Calculated properties

Ta-Mn-Ru-Al compound TaMnRuAl [#99] / r2SCAN / net magnetic moment: 0.00 μB per atom
Zr-Rh-In compound Zr11Rh4In9 [#65] / r2SCAN / net magnetic moment: 0.04 μB per atom
KNpCl6 [R-3] / r²SCAN+rVV10 / net magnetic moment: 0.00 μB per atom
La-Fe-Ga compound LaFe2Ga [#51] / r2SCAN / net magnetic moment: 1.05 μB per atom
Co-Ni-Pt compound Co3Ni2Pt3 [#71] / r2SCAN / net magnetic moment: 1.09 μB per atom
BaEuAu2As2 [P-3m1] / r²SCAN+rVV10 / net magnetic moment: 1.16 μB per atom
C10H6CuN4O4 [#14] / r²SCAN+rVV10 / net magnetic moment: 0.04 μB per atom
sodium silver neptunium sulfide (Na2Ag2NpS4) [#12] / r2SCAN / net magnetic moment: 0.00 μB per atom
sodium copper fluoride (NaCuF5) [#15] / r2SCAN / net magnetic moment: 0.00 μB per atom
La4FeCl5 [C2/m] / r²SCAN+rVV10 / net magnetic moment: 0.09 μB per atom
rubidium copper chromium telluride (Rb2Cu2CrTe4) [#12] / r²SCAN+rVV10 / net magnetic moment: 0.00 μB per atom
CrNi2O24P6V3 [#1] / r²SCAN+U / net magnetic moment: 0.31 μB per atom
BaCoO3 [C2] / r²SCAN+U / net magnetic moment: 0.07 μB per atom
C6H14ClGdN10O7 [#2] / r²SCAN+rVV10 / net magnetic moment: 0.18 μB per atom
Fe-Ni-Cu compound FeNi6Cu [#123] / r2SCAN / net magnetic moment: 0.85 μB per atom
cesium silver uranium telluride (Cs2Ag2UTe4) [#12] / r²SCAN+rVV10 / net magnetic moment: 0.22 μB per atom
Ni-Zn-In compound Ni8Zn2In [#12] / r2SCAN / net magnetic moment: 0.23 μB per atom
cesium plutonium tantalum oxide (Cs2PuTa3O12) [#166] / r²SCAN+U / net magnetic moment: 0.00 μB per atom
iron gallium antimonide (Fe4GaSb12) [#204] / r2SCAN / net magnetic moment: 0.00 μB per atom
rubidium magnesium iron fluoride (RbMgFeF6) [#74] / r²SCAN+U / net magnetic moment: 0.00 μB per atom
Ti-Pt-Al compound Ti5Pt6Al [#65] / r2SCAN / net magnetic moment: 0.06 μB per atom
Ti-Pt-Zn compound Ti3Pt3Zn2 [#71] / r2SCAN / net magnetic moment: 0.00 μB per atom
Eu-Tl-In compound Eu2TlIn3 [#156] / r2SCAN / net magnetic moment: 2.35 μB per atom
BrGd3O4 [#63] / r2SCAN / net magnetic moment: 0.00 μB per atom